DFT results

According to GGA-PBEsol, the (10-10) Sc3IrGa5 surface [P-62m, no. 189] (slab thickness = 11.4 Å) has an electron work function of 3.67 eV.
At the DFT-LDA level, the (110) VW2GeSi5 surface [I4mm, no. 107] (slab thickness = 4.5 Å) shows an electron work function of 4.59 eV.
At the r2SCAN meta-GGA level, the (100) surface of orthorhombic YFeO3 [Pnma] (11.1 Å film) shows an electron work function of 4.19 eV.
According to r2SCAN meta-GGA, the (100) surface of SrCuO2 [Cmcm] (8.9 Å film) has an electron work function of 2.80 eV.
According to GGA-PBEsol, the (110) Fe4CoPd2Ni surface [P4mm, no. 99] (slab thickness = 3.7 Å) has an electron work function of 4.79 eV.
According to DFT-LDA, the (110) full-Heusler TiCo2Sn surface (slab thickness = 6.4 Å) has an electron work function of 4.29 eV.
According to HSE06 hybrid DFT, a (110) film of Ti3Sn (film thickness ~10 Å) has an electron work function of 4.64 eV.
At the HSE06+D3(BJ) level, a sheet of HfZrTaS6 [P312, no. 149] (layer count 2) shows an electron work function of 5.23 eV.
According to r2SCAN meta-GGA, the (101) surface of Ti4NbGa3 [I4/mcm] (6.7 Å film) (remark: doubtful) has an electron work function of 3.86 eV.
According to SCAN+rVV10, the (110) Au4Al3 surface [I4/mmm, no. 139] (slab thickness = 7.3 Å) has an electron work function of 4.90 eV.
According to r2SCAN meta-GGA, the (110) RhCo2Al3 surface [P4/mmm, no. 123] (slab thickness = 6.1 Å) (remark: doubtful) has an electron work function of 4.89 eV.
According to r²SCAN+SOC, the (110) Ta3Ru surface [Fm-3m, no. 225] (slab thickness = 6.8 Å) has an electron work function of 4.64 eV.
At the r²SCAN+rVV10 level, Al substituting for Pt (next to 6 Se) in a sheet of Pt2SSe3 (1 in 12) (remark: doubtful) shows an electron work function of 6.24 eV.
At the HSE06 hybrid DFT level, a sheet of Ta2MoS5Se (remark: doubtful) shows an electron work function of 6.10 eV.
According to PBEsol+D3, the point defect P_Te in a sheet of InGeTe3 (with 16.7% phosphorus) (remark: doubtful) has an electron work function of 5.18 eV.
According to r2SCAN meta-GGA, the (11-20) Li2UN2 surface [P-3m1, no. 164] (slab thickness = 8.6 Å) has an electron work function of 2.48 eV.
At the r2SCAN meta-GGA level, the (101) La3Cu2 surface [I4/mmm, no. 139] (slab thickness = 3.6 Å) shows an electron work function of 2.65 eV.
According to GGA-PBEsol, the (11-20) surface of HfZrCu6 [R-3] (7.4 Å film) has an electron work function of 4.80 eV.
According to r²SCAN+SOC, the (11-20) ZrCuAl surface [P-6m2, no. 187] (slab thickness = 6.3 Å) has an electron work function of 4.20 eV.
According to rVV10, a sheet of ScGeTe3 [P2_1/m, no. 11] (1-layer) has an electron work function of 5.53 eV.
At the r²SCAN+SOC level, the (110) surface of ZrTi2V2N5 [I4/mmm] (8.5 Å film) shows an electron work function of 2.77 eV.
At the r2SCAN meta-GGA level, the (11-20) Co4NiAl3 surface [R3m, no. 160] (slab thickness = 3.9 Å) (remark: doubtful) shows an electron work function of 4.21 eV.
At the HISS level, the (10-10) BaAu5 surface [P6/mmm, no. 191] (slab thickness = 12.0 Å) shows an electron work function of 4.59 eV.
At the GGA-PBEsol level, the (001) Ce2Br5 surface [P2_1/m, no. 11] (slab thickness = 13.4 Å) shows an electron work function of 4.10 eV.